Computed values

With ωB97M-V/SMD//B3LYP-D4, we obtain for the first transition state in the aqueous cleavage of the Ga-As bond of Ga(OH)2(H2O)-AsH2 (a cluster model of GaAs) by acid hydrolysis with H3O⁺ (3 further explicit waters, etchant at 1 mol/L, hydrolysis; at this point: H transfer) a WBI of the Ga–As bond to the leaving group of 0.82, a net atomic charge of the gallium centre from intrinsic atomic orbitals of 1.17 e and an intrinsic atomic orbital (IAO) charge of the departing arsenic of 0.15 e.

Calculations on the band of the Sb-H stretch of SbH2 bonded to Si (2 modes per cell) at the reacting site after the step SbH3(g) → SbH2* + H* (at two bonded surface atoms (bare Si and bare Si)) on Si(110) slab with H atoms on the remaining surface sites (cell area 1.3 nm²) with DFT-PBEsol (remark: not checked against measurements; the product may have lower forms) yield a per-cell infrared absorption intensity for light polarized normal to the surface of 26 km/mol.